Calculated properties

Within r2SCAN, an ordered Mg0.75Cd0.25Se(110) slab in No. 215 is found to have a surface energy per unit area of 0.50 J/m².